DFT results

According to r²SCAN, an O atom (bonded to 2 In and 1 Ga; 2.58 Å from the defect) at interstitial H (charge +1; as a hydroxyl; nearest metals In at 2.5 Å, In at 2.6 Å, In at 2.7 Å, In at 2.7 Å and Ga at 3.2 Å) in amorphous ternary oxide containing indium and gallium in a mole ratio of 2 to 1 (remark: not checked against measurements; a learned potential made the glass; without the cell's charged background, about 0.2 eV higher per unit of positive charge; with the core hole its sign may differ) has an O 1s XPS binding energy shift (initial-state approximation) referenced to the mean of all O sites in the defect-free film of 0.47 eV and an initial-state O 1s core-level binding energy shift relative to the same atom in the defect-free structure of 0.01 eV.
At the r²SCAN level, an O atom (bonded to 1 Ga and 3 Zn; 3.73 Å from the defect) at interstitial H (charge -1; as a hydroxyl; nearest metals Zn at 2.3 Å, Zn at 2.3 Å, Zn at 2.4 Å, Zn at 2.6 Å and Zn at 2.9 Å) in amorphous ternary oxide containing gallium and zinc in a mole ratio of 1 to 5 (remark: not checked against measurements; a learned potential made the glass; it may ionize in a larger cell; metals trap two of the electrons, and in HSE06 such forms are almost never as stable as charge +1; includes a lasting rearrangement of the glass; without the cell's charged background, about 0.2 eV higher per unit of positive charge; with the core hole its sign may differ) shows an O 1s XPS binding energy shift (initial-state approximation) referenced to the mean of all O sites in the defect-free film of -0.21 eV and an initial-state O 1s core-level binding energy shift relative to the same atom in the defect-free structure of -0.08 eV.
According to r²SCAN, an O atom (bonded to 3 In and 1 Zn; 3.02 Å from the defect) at an O vacancy (charge 0; the missing O was bonded to 4 In; nearest metals In at 2.0 Å, In at 2.1 Å, In at 2.2 Å, In at 2.6 Å and Ga at 3.5 Å) in In-Ga-Zn oxide (amorphous, 3:1:2 metal atomic ratio) (remark: not checked against measurements; a learned potential made the glass; includes a lasting rearrangement of the glass; with the core hole its sign may differ) has an O 1s XPS binding energy shift (initial-state approximation) referenced to the mean of all O sites in the defect-free film of 0.41 eV and an initial-state O 1s core-level binding energy shift relative to the same atom in the defect-free structure of 0.32 eV.
According to r²SCAN, an O atom (bonded to 1 In and 2 Ga; 2.14 Å from the defect) at interstitial H (charge -1; as a hydroxyl; nearest metals Ga at 2.2 Å, Ga at 2.3 Å, Ga at 2.3 Å, Ga at 2.6 Å and Ga at 2.7 Å) in amorphous In-Ga oxide (In:Ga = 1:5) (remark: not checked against measurements; a learned potential made the glass; metals trap two of the electrons, and in HSE06 such forms are almost never as stable as charge +1; includes a lasting rearrangement of the glass; without the cell's charged background, about 0.2 eV higher per unit of positive charge; with the core hole its sign may differ) has an O 1s XPS binding energy shift (initial-state approximation) referenced to the mean of all O sites in the defect-free film of -0.50 eV and an initial-state O 1s core-level binding energy shift relative to the same atom in the defect-free structure of -0.21 eV.
At the r²SCAN level, an O atom (bonded to 3 In and 1 Ga; to 4 In without the defect; 3.84 Å from the defect) at an O vacancy with one H 2.5 Å away (charge -1; as H on metal; the missing O was bonded to 4 In; the metals nearest to the vacant site are In at 1.9 Å, In at 2.0 Å, In at 2.5 Å, In at 2.7 Å and Ga at 3.6 Å) in low-density a-InGaZnO4 model with ρ = 5.53 g·cm⁻³ (remark: not checked against measurements; a learned potential made the glass; metals trap two of the electrons, and in HSE06 such forms are almost never as stable as charge +1; includes a lasting rearrangement of the glass; without the cell's charged background, about 0.2 eV higher per unit of positive charge; with the core hole its sign may differ) shows an O 1s XPS binding energy shift (initial-state approximation) referenced to the mean of all O sites in the defect-free film of -0.31 eV and an initial-state O 1s core-level binding energy shift relative to the same atom in the defect-free structure of -0.27 eV.
According to r²SCAN, an O atom (bonded to 3 In; to 4 In without the defect; 2.71 Å from the defect) at an O vacancy (charge 0; the missing O was bonded to 2 In and 1 Zn; nearest metals Zn at 1.7 Å, In at 2.1 Å, In at 2.5 Å, Zn at 2.7 Å and In at 3.0 Å) in amorphous In-Zn oxide (In:Zn = 5:1) (remark: not checked against measurements; a learned potential made the glass; it may ionize in a larger cell; with the core hole its sign may differ) has an O 1s XPS binding energy shift (initial-state approximation) referenced to the mean of all O sites in the defect-free film of -0.23 eV and an initial-state O 1s core-level binding energy shift relative to the same atom in the defect-free structure of -0.25 eV.
At the r²SCAN level, an O atom (bonded to 4 Zn; 2.70 Å from the defect) at an O vacancy holding one H (charge +1; as H on metal; the missing O was bonded to 1 Ga and 3 Zn; nearest metals Ga at 1.7 Å, Zn at 2.2 Å, Zn at 2.3 Å, Zn at 2.6 Å and Zn at 3.4 Å) in amorphous ternary oxide containing gallium and zinc in a mole ratio of 1 to 2 (remark: not checked against measurements; a learned potential made the glass; without the cell's charged background, about 0.2 eV higher per unit of positive charge; with the core hole its sign may differ) shows an O 1s XPS binding energy shift (initial-state approximation) referenced to the mean of all O sites in the defect-free film of -0.24 eV and an initial-state O 1s core-level binding energy shift relative to the same atom in the defect-free structure of 0.46 eV.
At the r²SCAN level, an O atom (bonded to 1 Ga and 2 Zn; 3.10 Å from the defect) at an O vacancy (charge +2; the missing O was bonded to 1 Ga and 2 Zn; nearest metals Zn at 1.9 Å, Ga at 2.4 Å, Zn at 2.4 Å, Ga at 2.7 Å and Zn at 2.8 Å) in amorphous ternary oxide containing gallium and zinc in a mole ratio of 1 to 1 (remark: not checked against measurements; a learned potential made the glass; without the cell's charged background, about 0.2 eV higher per unit of positive charge; with the core hole its sign may differ) shows an O 1s XPS binding energy shift (initial-state approximation) referenced to the mean of all O sites in the defect-free film of -0.43 eV and an initial-state O 1s core-level binding energy shift relative to the same atom in the defect-free structure of -0.36 eV.
According to r²SCAN, an O atom (bonded to 3 Ga; 3.34 Å from the defect) at interstitial H (charge -1; as H on metal; nearest metals Ga at 1.6 Å, Zn at 2.7 Å, Ga at 3.1 Å, Ga at 3.2 Å and Zn at 3.3 Å) in In-Ga-Zn oxide (amorphous, 1:4:1 metal atomic ratio) (remark: not checked against measurements; a learned potential made the glass; usually not the lowest form at this charge; without the cell's charged background, about 0.2 eV higher per unit of positive charge; with the core hole its sign may differ) has an O 1s XPS binding energy shift (initial-state approximation) referenced to the mean of all O sites in the defect-free film of 0.16 eV and an initial-state O 1s core-level binding energy shift relative to the same atom in the defect-free structure of -0.04 eV.
At the r²SCAN level, an O atom (bonded to 2 Ga and 2 Zn; 3.39 Å from the defect) at an O vacancy (charge +2; the missing O was bonded to 2 Ga and 1 Zn; nearest metals Ga at 1.9 Å, Ga at 2.1 Å, Zn at 2.5 Å, Ga at 3.4 Å and Ga at 3.5 Å) in amorphous Ga-Zn oxide (Ga:Zn = 2:1) (remark: not checked against measurements; a learned potential made the glass; without the cell's charged background, about 0.2 eV higher per unit of positive charge; with the core hole its sign may differ) shows an O 1s XPS binding energy shift (initial-state approximation) referenced to the mean of all O sites in the defect-free film of 1.43 eV and an initial-state O 1s core-level binding energy shift relative to the same atom in the defect-free structure of 1.09 eV.
At the r²SCAN level, an O atom (bonded to 3 Ga; 2.26 Å from the defect) at interstitial H (charge +1; as a hydroxyl; nearest metals Ga at 2.4 Å, Ga at 2.4 Å, Ga at 2.5 Å, Ga at 2.5 Å and Ga at 2.6 Å) in amorphous Ga2O3 (a-Ga2O3) (remark: not checked against measurements; a learned potential made the glass; without the cell's charged background, about 0.2 eV higher per unit of positive charge; with the core hole its sign may differ) shows an O 1s XPS binding energy shift (initial-state approximation) referenced to the mean of all O sites in the defect-free film of 0.05 eV and an initial-state O 1s core-level binding energy shift relative to the same atom in the defect-free structure of 0.17 eV.
According to r²SCAN, an O atom (bonded to 4 Zn; 3.08 Å from the defect) at an O vacancy with one H 2.2 Å away (charge -1; as H on metal; the missing O was bonded to 1 In and 3 Zn; the metals nearest to the vacant site are Zn at 1.6 Å, In at 1.9 Å, Zn at 2.1 Å, Zn at 2.2 Å and Zn at 3.2 Å) in amorphous In-Zn oxide (In:Zn = 1:3) (remark: not checked against measurements; a learned potential made the glass; the structure isn't a minimum in HSE06; it may ionize in a larger cell; metals trap two of the electrons, and in HSE06 such forms are almost never as stable as charge +1; without the cell's charged background, about 0.2 eV higher per unit of positive charge; with the core hole its sign may differ) has an O 1s XPS binding energy shift (initial-state approximation) referenced to the mean of all O sites in the defect-free film of -0.22 eV and an initial-state O 1s core-level binding energy shift relative to the same atom in the defect-free structure of -0.15 eV.
At the r²SCAN level, an O atom (bonded to 2 In and 2 Zn; 3.50 Å from the defect) at interstitial H (charge -1; as a hydroxyl; nearest metals Zn at 2.5 Å, Zn at 2.6 Å, In at 2.7 Å, In at 2.8 Å and In at 3.1 Å) in In-Ga-Zn oxide (amorphous, 1:3:6 metal atomic ratio) (remark: not checked against measurements; a learned potential made the glass; metals trap two of the electrons, and in HSE06 such forms are almost never as stable as charge +1; without the cell's charged background, about 0.2 eV higher per unit of positive charge; with the core hole its sign may differ) shows an O 1s XPS binding energy shift (initial-state approximation) referenced to the mean of all O sites in the defect-free film of 0.38 eV and an initial-state O 1s core-level binding energy shift relative to the same atom in the defect-free structure of -0.05 eV.
According to r²SCAN, an O atom (bonded to 2 In and 1 Zn; 2.57 Å from the defect) at an O vacancy with one H 2.2 Å away (charge -1; as H on metal; the missing O was bonded to 1 Ga and 2 Zn; the metals nearest to the vacant site are In at 1.6 Å, In at 1.8 Å, Ga at 2.5 Å, Zn at 2.6 Å and Zn at 3.2 Å) in amorphous In-Ga-Zn oxide (In:Ga:Zn = 2:1:3) (remark: not checked against measurements; a learned potential made the glass; the structure isn't a minimum in HSE06; metals trap two of the electrons, and in HSE06 such forms are almost never as stable as charge +1; includes a lasting rearrangement of the glass; without the cell's charged background, about 0.2 eV higher per unit of positive charge; with the core hole its sign may differ) has an O 1s XPS binding energy shift (initial-state approximation) referenced to the mean of all O sites in the defect-free film of -0.29 eV and an initial-state O 1s core-level binding energy shift relative to the same atom in the defect-free structure of 0.10 eV.
At the r²SCAN level, an O atom (bonded to 3 In; 2.73 Å from the defect) at an O vacancy (charge +2; the missing O was bonded to 2 In, 1 Ga and 1 Zn; nearest metals In at 2.3 Å, Zn at 2.3 Å, In at 2.9 Å, Ga at 2.9 Å and Ga at 3.4 Å) in In-Ga-Zn oxide (amorphous, 2:3:1 metal atomic ratio) (remark: not checked against measurements; a learned potential made the glass; without the cell's charged background, about 0.2 eV higher per unit of positive charge; with the core hole its sign may differ) shows an O 1s XPS binding energy shift (initial-state approximation) referenced to the mean of all O sites in the defect-free film of -0.29 eV and an initial-state O 1s core-level binding energy shift relative to the same atom in the defect-free structure of 0.15 eV.
At the r²SCAN level, an O atom (neighbours Zn at 2.01 Å (which has 4 O), Zn at 2.04 Å (5 O), In at 2.16 Å (6 O), In at 2.17 Å (5 O)) in amorphous ternary oxide containing indium and zinc in a mole ratio of 1 to 2 (defect-free, quenched sample 6) (remark: not checked against measurements; a learned potential made the glass) shows an O 1s XPS binding energy shift (initial-state approximation) referenced to the mean of all O sites in the defect-free film of -0.23 eV.
At the r²SCAN level, an O atom (bonded to 3 In and 1 Ga; 3.10 Å from the defect) at an O vacancy holding one H (charge +1; as H on metal; the missing O was bonded to 3 In and 1 Zn; nearest metals In at 2.2 Å, In at 2.3 Å, Zn at 2.5 Å, In at 2.6 Å and Ga at 3.3 Å) in In-Ga-Zn oxide (amorphous, 4:1:1 metal atomic ratio) (remark: not checked against measurements; a learned potential made the glass; without the cell's charged background, about 0.2 eV higher per unit of positive charge; with the core hole its sign may differ) shows an O 1s XPS binding energy shift (initial-state approximation) referenced to the mean of all O sites in the defect-free film of 0.44 eV and an initial-state O 1s core-level binding energy shift relative to the same atom in the defect-free structure of 0.02 eV.
At the r²SCAN level, an O atom (of a hydroxyl; neighbours Ga at 2.04 Å (which has 5 O), In at 2.23 Å (6 O), In at 2.32 Å (6 O); H at 0.969 Å; 0.97 Å from the defect) at interstitial H (charge -1; as a hydroxyl; nearest metals Ga at 2.5 Å, In at 2.7 Å, In at 2.9 Å, In at 2.9 Å and In at 3.0 Å) in In-Ga-Zn oxide (amorphous, 3:2:1 metal atomic ratio) (remark: not checked against measurements; a learned potential made the glass; it may ionize in a larger cell; metals trap two of the electrons, and in HSE06 such forms are almost never as stable as charge +1; includes a lasting rearrangement of the glass; without the cell's charged background, about 0.2 eV higher per unit of positive charge; with the core hole its sign may differ) shows an O 1s XPS binding energy shift (initial-state approximation) referenced to the mean of all O sites in the defect-free film of 1.11 eV and an initial-state O 1s core-level binding energy shift relative to the same atom in the defect-free structure of 1.58 eV.
According to r²SCAN, an O atom (bonded to 3 Ga; 3.78 Å from the defect) at an O vacancy (charge +2; the missing O was bonded to 3 Ga; nearest metals Ga at 2.3 Å, Ga at 2.3 Å, Ga at 2.9 Å, Ga at 3.0 Å and Zn at 3.3 Å) in amorphous Ga-Zn oxide (Ga:Zn = 5:1) (remark: not checked against measurements; a learned potential made the glass; includes a lasting rearrangement of the glass; without the cell's charged background, about 0.2 eV higher per unit of positive charge; with the core hole its sign may differ) has an O 1s XPS binding energy shift (initial-state approximation) referenced to the mean of all O sites in the defect-free film of -0.19 eV and an initial-state O 1s core-level binding energy shift relative to the same atom in the defect-free structure of -0.01 eV.
According to r²SCAN, an O atom (bonded to 4 In; 3.10 Å from the defect) at an O vacancy holding two H (charge +2; as one H on metal and a hydroxyl; the missing O was bonded to 4 In; nearest metals In at 2.1 Å, In at 2.1 Å, In at 2.4 Å, In at 2.6 Å and In at 3.5 Å) in amorphous In2O3 (remark: not checked against measurements; a learned potential made the glass; without the cell's charged background, about 0.2 eV higher per unit of positive charge; with the core hole its sign may differ) has an O 1s XPS binding energy shift (initial-state approximation) referenced to the mean of all O sites in the defect-free film of 1.15 eV and an initial-state O 1s core-level binding energy shift relative to the same atom in the defect-free structure of 0.33 eV.
At the r²SCAN level, an O atom (bonded to 3 In; 2.61 Å from the defect) at an O vacancy (charge +2; the missing O was bonded to 2 In and 1 Ga; nearest metals In at 2.3 Å, In at 2.4 Å, Ga at 3.3 Å, In at 3.4 Å and In at 3.6 Å) in amorphous ternary oxide containing indium and gallium in a mole ratio of 1 to 1 (remark: not checked against measurements; a learned potential made the glass; without the cell's charged background, about 0.2 eV higher per unit of positive charge; with the core hole its sign may differ) shows an O 1s XPS binding energy shift (initial-state approximation) referenced to the mean of all O sites in the defect-free film of 0.08 eV and an initial-state O 1s core-level binding energy shift relative to the same atom in the defect-free structure of 0.37 eV.
At the r²SCAN level, an O atom (bonded to 1 In and 2 Ga; 3.57 Å from the defect) at an O vacancy with one H 2.4 Å away (charge -1; as H on metal; the missing O was bonded to 1 In, 1 Ga and 2 Zn; the metals nearest to the vacant site are Zn at 1.5 Å, Zn at 1.6 Å, In at 2.0 Å, Ga at 3.0 Å and Ga at 3.6 Å) in In-Ga-Zn oxide (amorphous, 1:1:2 metal atomic ratio) (remark: not checked against measurements; a learned potential made the glass; it may ionize in a larger cell; metals trap two of the electrons, and in HSE06 such forms are almost never as stable as charge +1; includes a lasting rearrangement of the glass; without the cell's charged background, about 0.2 eV higher per unit of positive charge; with the core hole its sign may differ) shows an O 1s XPS binding energy shift (initial-state approximation) referenced to the mean of all O sites in the defect-free film of -0.18 eV and an initial-state O 1s core-level binding energy shift relative to the same atom in the defect-free structure of 0.23 eV.
At the r²SCAN level, an O atom (bonded to 4 In; 3.84 Å from the defect) at an O vacancy holding one H (charge -1; as H on metal; the missing O was bonded to 2 In and 1 Ga; nearest metals In at 1.6 Å, In at 2.1 Å, Ga at 2.4 Å, Zn at 3.6 Å and In at 3.9 Å) in amorphous In-Ga-Zn oxide (In:Ga:Zn = 10:1:1) (remark: not checked against measurements; a learned potential made the glass; it may ionize in a larger cell; metals trap two of the electrons, and in HSE06 such forms are almost never as stable as charge +1; without the cell's charged background, about 0.2 eV higher per unit of positive charge; with the core hole its sign may differ) shows an O 1s XPS binding energy shift (initial-state approximation) referenced to the mean of all O sites in the defect-free film of 0.11 eV and an initial-state O 1s core-level binding energy shift relative to the same atom in the defect-free structure of -0.03 eV.
At the r²SCAN level, an O atom (bonded to 1 In, 1 Ga and 2 Zn; 3.52 Å from the defect) at interstitial H (charge -1; as a hydroxyl; nearest metals Zn at 2.6 Å, Zn at 2.7 Å, In at 2.7 Å, Ga at 3.0 Å and Zn at 3.2 Å) in In-Ga-Zn oxide (amorphous, 2:1:2 metal atomic ratio) (remark: not checked against measurements; a learned potential made the glass; it may ionize in a larger cell; metals trap two of the electrons, and in HSE06 such forms are almost never as stable as charge +1; includes a lasting rearrangement of the glass; without the cell's charged background, about 0.2 eV higher per unit of positive charge; with the core hole its sign may differ) shows an O 1s XPS binding energy shift (initial-state approximation) referenced to the mean of all O sites in the defect-free film of 0.40 eV and an initial-state O 1s core-level binding energy shift relative to the same atom in the defect-free structure of -0.09 eV.
According to r²SCAN, an O atom (bonded to 1 In, 1 Ga and 1 Zn; 3.93 Å from the defect) at interstitial H (charge +1; as a hydroxyl; nearest metals Zn at 2.3 Å, Ga at 2.6 Å, Ga at 2.7 Å, In at 2.9 Å and Zn at 2.9 Å) in In-Ga-Zn oxide (amorphous, 1:1:4 metal atomic ratio) (remark: not checked against measurements; a learned potential made the glass; without the cell's charged background, about 0.2 eV higher per unit of positive charge; with the core hole its sign may differ) has an O 1s XPS binding energy shift (initial-state approximation) referenced to the mean of all O sites in the defect-free film of -0.26 eV and an initial-state O 1s core-level binding energy shift relative to the same atom in the defect-free structure of 0.08 eV.
According to r²SCAN, an O atom (bonded to 1 In and 3 Zn; 2.06 Å from the defect) at interstitial H (charge +1; as a hydroxyl; nearest metals Zn at 2.4 Å, Zn at 2.5 Å, Zn at 2.5 Å, In at 2.6 Å and In at 2.7 Å) in In-Ga-Zn oxide (amorphous, 5:1:3 metal atomic ratio) (remark: not checked against measurements; a learned potential made the glass; the structure isn't a minimum in HSE06; includes a lasting rearrangement of the glass; without the cell's charged background, about 0.2 eV higher per unit of positive charge; with the core hole its sign may differ) has an O 1s XPS binding energy shift (initial-state approximation) referenced to the mean of all O sites in the defect-free film of -0.15 eV and an initial-state O 1s core-level binding energy shift relative to the same atom in the defect-free structure of -0.12 eV.
At the r²SCAN level, an O atom (bonded to 2 Ga and 1 Zn; 3.19 Å from the defect) at an O vacancy (charge +2; the missing O was bonded to 1 In, 1 Ga and 1 Zn; nearest metals Zn at 2.5 Å, In at 2.8 Å, Ga at 2.9 Å, Ga at 3.2 Å and Zn at 3.3 Å) in In-Ga-Zn oxide (amorphous, 1:2:1 metal atomic ratio) (remark: not checked against measurements; a learned potential made the glass; without the cell's charged background, about 0.2 eV higher per unit of positive charge; with the core hole its sign may differ) shows an O 1s XPS binding energy shift (initial-state approximation) referenced to the mean of all O sites in the defect-free film of 0.06 eV and an initial-state O 1s core-level binding energy shift relative to the same atom in the defect-free structure of 0.17 eV.
According to r²SCAN, an O atom (bonded to 1 In and 3 Zn; 3.72 Å from the defect) at interstitial H (charge +1; as a hydroxyl; nearest metals Zn at 2.4 Å, Zn at 2.4 Å, In at 2.6 Å, Ga at 2.7 Å and In at 2.9 Å) in amorphous In-Ga-Zn oxide (In:Ga:Zn = 5:1:6) (remark: not checked against measurements; a learned potential made the glass; without the cell's charged background, about 0.2 eV higher per unit of positive charge; with the core hole its sign may differ) has an O 1s XPS binding energy shift (initial-state approximation) referenced to the mean of all O sites in the defect-free film of 0.09 eV and an initial-state O 1s core-level binding energy shift relative to the same atom in the defect-free structure of -0.04 eV.
According to r²SCAN, an O atom (bonded to 1 In and 2 Ga; 3.17 Å from the defect) at an O vacancy (charge +2; the missing O was bonded to 1 In and 2 Ga; nearest metals Ga at 2.1 Å, In at 2.1 Å, Ga at 2.2 Å, Ga at 2.6 Å and Ga at 3.4 Å) in amorphous ternary oxide containing indium and gallium in a mole ratio of 1 to 2 (remark: not checked against measurements; a learned potential made the glass; without the cell's charged background, about 0.2 eV higher per unit of positive charge; with the core hole its sign may differ) has an O 1s XPS binding energy shift (initial-state approximation) referenced to the mean of all O sites in the defect-free film of 0.01 eV and an initial-state O 1s core-level binding energy shift relative to the same atom in the defect-free structure of 0.12 eV.
According to r²SCAN, an O atom (bonded to 1 Ga and 3 Zn; 2.47 Å from the defect) at an O vacancy holding one H (charge -1; as H on metal; the missing O was bonded to 1 Ga and 2 Zn; nearest metals Zn at 1.6 Å, Ga at 1.6 Å, Zn at 2.6 Å, Zn at 2.7 Å and Zn at 3.4 Å) in In-Ga-Zn oxide (amorphous, 2:1:1 metal atomic ratio) (remark: not checked against measurements; a learned potential made the glass; it may ionize in a larger cell; metals trap two of the electrons, and in HSE06 such forms are almost never as stable as charge +1; without the cell's charged background, about 0.2 eV higher per unit of positive charge; with the core hole its sign may differ) has an O 1s XPS binding energy shift (initial-state approximation) referenced to the mean of all O sites in the defect-free film of -0.32 eV and an initial-state O 1s core-level binding energy shift relative to the same atom in the defect-free structure of -0.20 eV.
According to r²SCAN, an O atom (bonded to 2 In and 2 Zn; 3.60 Å from the defect) at an O vacancy (charge 0; the missing O was bonded to 1 In and 2 Zn; nearest metals Zn at 1.7 Å, In at 1.8 Å, Zn at 2.3 Å, Zn at 3.4 Å and Zn at 3.5 Å) in amorphous In-Zn oxide (In:Zn = 1:1) (remark: not checked against measurements; a learned potential made the glass; the structure isn't a minimum in HSE06; with the core hole its sign may differ) has an O 1s XPS binding energy shift (initial-state approximation) referenced to the mean of all O sites in the defect-free film of 0.60 eV and an initial-state O 1s core-level binding energy shift relative to the same atom in the defect-free structure of 0.20 eV.
At the r²SCAN level, an O atom (bonded to 2 In and 1 Ga; 3.73 Å from the defect) at two interstitial H from a split H2 (charge 0; as one H on metal and a hydroxyl; the metals nearest to either H are In at 1.9 Å, In at 2.4 Å, Ga at 2.4 Å, In at 2.5 Å and In at 2.9 Å) in amorphous ternary oxide containing indium and gallium in a mole ratio of 3 to 1 (remark: not checked against measurements; a learned potential made the glass; with the core hole its sign may differ) shows an O 1s XPS binding energy shift (initial-state approximation) referenced to the mean of all O sites in the defect-free film of -0.07 eV and an initial-state O 1s core-level binding energy shift relative to the same atom in the defect-free structure of 0.04 eV.